DFT results

Calculations on a slab model of the monoclinic HfO₂ (111) surface (P21/c, free-standing, 8 cation layers) (each surface carrying 4 added H₂O per 49 Å²) with r2SCAN+rVV10 (remark: the same calculation in HSE06 missed its lab check; sensitive to the arrangement of H; the k-mesh can miss a band edge) yield an ionisation energy (from the bulk band edge, mean of both faces) of 6.32 eV.

With r2SCAN+rVV10, we obtain for an unsupported 8-cation-layer (011) slab cleaved from ferroelectric o-ZrO₂ (Pca21) (c as the polar axis, 2 O removed from each side per 38 Å² cell, 2 F added for every O removed) (remark: not checked against measurements; it may have no barrier to the lower form; only metastable; the k-mesh can miss a band edge) an ionisation energy (polarization's positive face) of 8.32 eV, an ionisation energy (polarization's negative face) of 9.78 eV, an electron affinity (polarization's positive face) of 4.87 eV, an electron affinity (polarization's negative face) of 6.33 eV and a calculated band gap (counting any surface states) of 3.45 eV.

Calculations on a freestanding (211)-oriented antipolar Pbca Hf₀.₅Zr₀.₅O₂ thin film with a thickness of 3 cation layers (indices defined for lattice constants 10.0, 5.2, 5.1 Å, hafnium and zirconium occupying alternate planes, nothing adsorbed) with r2SCAN+rVV10 (remark: the same calculation in HSE06 missed its lab check; the k-mesh can miss a band edge) yield an ionisation energy (from the bulk band edge, mean of both faces) of 7.49 eV.